{"compound": "L12 Rh3Zr", "method": "TASK", "remark": "not checked against measurements", "spin-summed Fermi surface area [Å⁻²]": 42.2, "mean Fermi velocity v_F [×10⁵ m/s]": 5.85, "N(E_F) [states/(eV atom)]": 0.791}
{"compound": "LiIrGa2", "space_group": "Fm-3m", "method": "LAK", "remark": "not checked against measurements", "spin-summed Fermi surface area [Å⁻²]": 36.2, "mean Fermi velocity v_F [×10⁵ m/s]": 9.82, "N(E_F) [states/(eV atom)]": 0.341}
{"compound": "Ni2LiSi", "space_group": "Fm-3m", "method": "TASK", "remark": "not checked against measurements", "spin-summed Fermi surface area [Å⁻²]": 48.8, "mean Fermi velocity v_F [×10⁵ m/s]": 6.76, "N(E_F) [states/(eV atom)]": 0.499}
{"compound": "CsCl-type RuSi", "method": "GGA-PBEsol", "remark": "not checked against measurements", "spin-summed Fermi surface area [Å⁻²]": 18.4, "mean Fermi velocity v_F [×10⁵ m/s]": 11.4, "N(E_F) [states/(eV atom)]": 0.128}
{"compound": "Pd2MgCa2", "space_group": "Immm", "method": "TASK", "remark": "not checked against measurements", "spin-summed Fermi surface area [Å⁻²]": 21.5, "mean Fermi velocity v_F [×10⁵ m/s]": 8.39, "N(E_F) [states/(eV atom)]": 0.383}
{"compound": "fcc Al", "method": "LAK", "remark": "not checked against measurements", "spin-summed Fermi surface area [Å⁻²]": 56.4, "mean Fermi velocity v_F [×10⁵ m/s]": 17.0, "N(E_F) [states/(eV atom)]": 0.363}
{"compound": "ScNiAl2", "space_group": "Cmcm", "method": "RPBE", "remark": "not checked against measurements", "spin-summed Fermi surface area [Å⁻²]": 18.7, "mean Fermi velocity v_F [×10⁵ m/s]": 4.84, "N(E_F) [states/(eV atom)]": 0.455}
{"compound": "C15 CaAl2", "space_group": "Fd-3m", "method": "LAK", "remark": "not checked against measurements", "spin-summed Fermi surface area [Å⁻²]": 26.1, "mean Fermi velocity v_F [×10⁵ m/s]": 8.85, "N(E_F) [states/(eV atom)]": 0.399}
{"compound": "MnP-type IrSi", "space_group": "Pnma", "method": "r2SCAN + SOC", "remark": "not checked against measurements; the lattice has imaginary phonons at 295 K in one or more functionals", "spin-summed Fermi surface area [Å⁻²]": 17.6, "mean Fermi velocity v_F [×10⁵ m/s]": 4.71, "N(E_F) [states/(eV atom)]": 0.338}
{"compound": "InCuPt2", "space_group": "P4/mmm", "method": "r2SCAN + SOC", "remark": "not checked against measurements", "spin-summed Fermi surface area [Å⁻²]": 19.3, "mean Fermi velocity v_F [×10⁵ m/s]": 7.83, "N(E_F) [states/(eV atom)]": 0.260}
{"compound": "β-AgLi", "space_group": "Pm-3m", "method": "LAK", "remark": "not checked against measurements", "spin-summed Fermi surface area [Å⁻²]": 32.1, "mean Fermi velocity v_F [×10⁵ m/s]": 11.9, "N(E_F) [states/(eV atom)]": 0.282}
{"compound": "Ag3Pt", "space_group": "Pm-3m", "method": "HSE", "remark": "not checked against measurements", "spin-summed Fermi surface area [Å⁻²]": 28.9, "mean Fermi velocity v_F [×10⁵ m/s]": 12.7, "N(E_F) [states/(eV atom)]": 0.264}
{"compound": "CrB-type YSi", "method": "RPBE", "remark": "not checked against measurements", "spin-summed Fermi surface area [Å⁻²]": 17.2, "mean Fermi velocity v_F [×10⁵ m/s]": 4.77, "N(E_F) [states/(eV atom)]": 0.530}
{"compound": "9R Li", "space_group": "R-3m", "method": "GGA-PBEsol", "remark": "not checked against measurements", "spin-summed Fermi surface area [Å⁻²]": 31.8, "mean Fermi velocity v_F [×10⁵ m/s]": 8.33, "N(E_F) [states/(eV atom)]": 0.513}
{"compound": "AlTi3C2 MAX phase", "method": "LAK", "remark": "not checked against measurements", "spin-summed Fermi surface area [Å⁻²]": 15.1, "mean Fermi velocity v_F [×10⁵ m/s]": 4.65, "N(E_F) [states/(eV atom)]": 0.281}
{"compound": "V", "space_group": "Im-3m", "method": "TASK", "remark": "not checked against measurements", "spin-summed Fermi surface area [Å⁻²]": 85.5, "mean Fermi velocity v_F [×10⁵ m/s]": 5.09, "N(E_F) [states/(eV atom)]": 1.55}
{"compound": "B2 RhMg", "method": "GGA-PBEsol", "remark": "not checked against measurements", "spin-summed Fermi surface area [Å⁻²]": 40.2, "mean Fermi velocity v_F [×10⁵ m/s]": 7.62, "N(E_F) [states/(eV atom)]": 0.540}
{"compound": "V3PN", "space_group": "Cmcm", "method": "r²SCAN", "remark": "not checked against measurements", "spin-summed Fermi surface area [Å⁻²]": 26.5, "mean Fermi velocity v_F [×10⁵ m/s]": 3.15, "N(E_F) [states/(eV atom)]": 0.632}
{"compound": "half-Heusler SnAuMg", "method": "RPBE", "remark": "not checked against measurements", "spin-summed Fermi surface area [Å⁻²]": 23.7, "mean Fermi velocity v_F [×10⁵ m/s]": 10.3, "N(E_F) [states/(eV atom)]": 0.359}
{"compound": "Pd2Ta", "space_group": "Immm", "method": "GGA-PBEsol", "remark": "not checked against measurements", "spin-summed Fermi surface area [Å⁻²]": 33.4, "mean Fermi velocity v_F [×10⁵ m/s]": 5.90, "N(E_F) [states/(eV atom)]": 0.591}
{"compound": "gamma-CuTi", "method": "r2SCAN + SOC", "remark": "not checked against measurements", "spin-summed Fermi surface area [Å⁻²]": 27.2, "mean Fermi velocity v_F [×10⁵ m/s]": 4.27, "N(E_F) [states/(eV atom)]": 0.592}
{"compound": "Al2RhLi", "space_group": "Fm-3m", "method": "HSE", "remark": "not checked against measurements", "spin-summed Fermi surface area [Å⁻²]": 36.7, "mean Fermi velocity v_F [×10⁵ m/s]": 10.6, "N(E_F) [states/(eV atom)]": 0.302}
{"compound": "Al2Zn2Ca", "space_group": "I4/mmm", "method": "RPBE", "remark": "not checked against measurements", "spin-summed Fermi surface area [Å⁻²]": 25.5, "mean Fermi velocity v_F [×10⁵ m/s]": 9.18, "N(E_F) [states/(eV atom)]": 0.368}
{"compound": "theta-CuGa2", "space_group": "P4/mmm", "method": "r²SCAN", "remark": "not checked against measurements", "spin-summed Fermi surface area [Å⁻²]": 30.5, "mean Fermi velocity v_F [×10⁵ m/s]": 12.8, "N(E_F) [states/(eV atom)]": 0.235}
{"compound": "CdAg", "space_group": "Pm-3m", "method": "TASK", "remark": "not checked against measurements; the lattice has imaginary phonons at 295 K in one or more functionals", "spin-summed Fermi surface area [Å⁻²]": 33.9, "mean Fermi velocity v_F [×10⁵ m/s]": 17.2, "N(E_F) [states/(eV atom)]": 0.231}
{"compound": "Be2Hf", "space_group": "P6/mmm", "method": "TASK", "remark": "not checked against measurements; the lattice has imaginary phonons at 295 K in one or more functionals", "spin-summed Fermi surface area [Å⁻²]": 34.1, "mean Fermi velocity v_F [×10⁵ m/s]": 6.36, "N(E_F) [states/(eV atom)]": 0.446}
{"compound": "L12 InMg3", "method": "TASK", "remark": "not checked against measurements", "spin-summed Fermi surface area [Å⁻²]": 27.3, "mean Fermi velocity v_F [×10⁵ m/s]": 11.5, "N(E_F) [states/(eV atom)]": 0.352}
{"compound": "RhNb", "space_group": "P2/m", "method": "TASK", "remark": "not checked against measurements; the lattice has imaginary phonons at 295 K in one or more functionals", "spin-summed Fermi surface area [Å⁻²]": 39.4, "mean Fermi velocity v_F [×10⁵ m/s]": 5.08, "N(E_F) [states/(eV atom)]": 0.889}
{"compound": "C54 TiSi2", "system": "with a the shortest axis and c the longest", "method": "HSE", "remark": "not checked against measurements", "spin-summed Fermi surface area [Å⁻²]": 24.5, "mean Fermi velocity v_F [×10⁵ m/s]": 8.24, "N(E_F) [states/(eV atom)]": 0.293}
{"compound": "LuOs2", "space_group": "P63/mmc", "method": "r2SCAN + SOC", "remark": "not checked against measurements", "spin-summed Fermi surface area [Å⁻²]": 23.7, "mean Fermi velocity v_F [×10⁵ m/s]": 2.85, "N(E_F) [states/(eV atom)]": 1.01}
{"compound": "hcp Ca", "space_group": "P63/mmc", "method": "RPBE", "remark": "not checked against measurements", "spin-summed Fermi surface area [Å⁻²]": 16.6, "mean Fermi velocity v_F [×10⁵ m/s]": 4.73, "N(E_F) [states/(eV atom)]": 1.19}
{"compound": "Re3B", "space_group": "Cmcm", "method": "GGA-PBEsol", "remark": "not checked against measurements; the lattice has imaginary phonons at 295 K in one or more functionals", "spin-summed Fermi surface area [Å⁻²]": 33.2, "mean Fermi velocity v_F [×10⁵ m/s]": 4.99, "N(E_F) [states/(eV atom)]": 0.578}